rev-vdW-DF2 with HSE06 band edges run on 3C-carborundum, C-site Se, with the pure elements as reservoirs (remark: not converged with the cell's size; not checked against measurements) finished: midgap formation energy = 2.63 eV, q minimizing the formation energy E_f(q) at EF = Eg/2 above the VBM = 2 e
HSE06 run on B-tantalum(V) oxide [C2/c, monoclinic], Ta-site C, with the pure elements as reservoirs (remark: a hybrid suits this metal reservoir poorly; not checked against measurements) finished: midgap formation energy = 7.83 eV, q minimizing the formation energy E_f(q) at EF = Eg/2 above the VBM = -1 e, defect formation energy ΔHD,q (q = -1, EF = EV) = 10.21 eV
rev-vdW-DF2 with HSE06 band edges run on monoclinic hafnium dioxide [P21/c, monoclinic], Mn at an interstitial site, with the pure elements as reservoirs (remark: a lower state may be missing; not checked against measurements) finished: midgap formation energy = 1.61 eV, q minimizing the formation energy E_f(q) at EF = Eg/2 above the VBM = 2 e
rev-vdW-DF2 with HSE06 band edges run on rhombohedral Sb2Te3 [R-3m], vanadium (V, which isn't a vacancy) on Sb's site, with the pure elements as reservoirs (remark: an unsure finite-size correction; not checked against measurements) finished: midgap formation energy = -0.17 eV, q minimizing the formation energy E_f(q) at EF = Eg/2 above the VBM = -1 e
rev-vdW-DF2 with HSE06 band edges run on CuAu-ordered Ga0.5Al0.5As, Ga-site Cu, an ordered alloy, with the pure elements as reservoirs (remark: not checked against measurements) finished: midgap formation energy = 1.58 eV, q minimizing the formation energy E_f(q) at EF = Eg/2 above the VBM = -2 e
rev-vdW-DF2 with HSE06 band edges run on elemental silicon, substitutional Ga, with the pure elements as reservoirs (remark: not checked against measurements) finished: midgap formation energy = 0.56 eV, q minimizing the formation energy E_f(q) at EF = Eg/2 above the VBM = -1 e
HSE06 run on BiSbTe3 [P2/m], Zr on Bi's site, an ordered alloy, with the pure elements as reservoirs (remark: an unsure finite-size correction; a hybrid suits this metal reservoir poorly; not checked against measurements) finished: midgap formation energy = -2.06 eV, q minimizing the formation energy E_f(q) at EF = Eg/2 above the VBM = 1 e, defect formation energy ΔHD,q (q = +1, EF = EV) = -2.37 eV
rev-vdW-DF2 with HSE06 band edges run on Al7BN8 [Cm, monoclinic], B-site Hf, an ordered alloy, with the pure elements as reservoirs (remark: not converged with the cell's size; not checked against measurements) finished: midgap formation energy = -2.03 eV, q minimizing the formation energy E_f(q) at EF = Eg/2 above the VBM = 1 e